Simulation summary

At the DFT-r2SCAN level, NbPdPt$_2$ [Pmmn] shows a n(Nb 4d) per atom summed over filled states of 4.1, a centroid of the occupied Nb 4d PDOS (E$_F$ = 0) of -3.33 eV, a n(Pd 4d) per atom summed over filled states of 9.2, a centroid of the occupied Pd 4d PDOS (E$_F$ = 0) of -3.45 eV, a n(Pt 5d) per atom summed over filled states of 8.9 and a centroid of the occupied Pt 5d PDOS (E$_F$ = 0) of -3.82 eV.
According to DFT-r2SCAN, Sr$_3$In$_8$Ge$_3$ [Immm] has a ⟨q$_{Bader}$⟩(Sr) of 1.36 e, a ⟨q$_{Bader}$⟩(In) of -0.29 e and a ⟨q$_{Bader}$⟩(Ge) of -0.60 e.